* 1T-HfS₂, at p = 1 GPa: r²SCAN+D3(BJ) relative volume change -2.784 %
* Sr₂CdO₃ [Immm]: DFT (r2SCAN) (remark: without LO-TO splitting) maximum zone-center phonon frequency (no LO-TO splitting) 405 1/cm
* Cs₄Zn₄AsP₃ [Imm2]: DFT-PBEsol speed of sound (longitudinal, polycrystalline) 3.848 km s⁻¹, aggregate shear-wave velocity VS 2.294 km s⁻¹, Debye temperature from elastic constants 249.1 K
* La₆GaFeO₂ [Fm3̄m]: LDA+U (remark: not the ground state) density of states within about 0.4 eV of the Fermi energy 0.964 states/eV per atom, spin polarisation near the Fermi level -23.36 %, largest single-site spin moment (m_max) 3.752 μ_B
* Heusler ZrPd2Al [Fm-3m], +1% biaxial strain in the (001) plane: DFT-PBEsol density of states within about 0.2 eV of the Fermi energy 0.682 states/eV per atom, mean Fermi velocity ⟨vF⟩ 3.917 10⁵ m/s, energy relative to the unstrained structure 0.838 meV/atom, mean in-plane stress σ∥ (positive = tensile) 0.986 GPa
* Y₃NiZn₂Al₃ [P6̄2m]: TM density of states within about 0.2 eV of the Fermi energy 0.647 states/eV per atom
* PtNO₂F₆ [Cmmm], at p = 3 GPa: r²SCAN+D3(BJ) volume 11.6 A^3/atom
* La₃Zn₂Ga [P4/mmm], (100) biaxial strain, ε∥ = +1.5%, ε⊥ = 0: DFT-PBEsol density of states within about 0.2 eV of the Fermi energy 1.070 states/eV per atom, energy relative to the unstrained structure 4.049 meV/atom, mean in-plane stress σ∥ (positive = tensile) 1.647 GPa
* CsAgBr₂ [P4/mmm]: DFT-PBEsol B0 21 GPa
* TiAuAg2 [I4/mmm]: HISS (remark: doubtful: it relaxed to a cell whose proportions differ from the given one's by over 8%) volume 18.0 A^3/atom
* Ni₄GeSi [P4/mmm]: MACE-MPA-0 (machine-learned potential) (remark: doubtful: it relaxed to a cell whose proportions differ from the given one's by over 8%) ΔEf -0.29 eV per atom
* SrLaAgSe₃ [Cmcm]: DFT-PBEsol (remark: without LO-TO splitting) maximum zone-center phonon frequency (no LO-TO splitting) 176 1/cm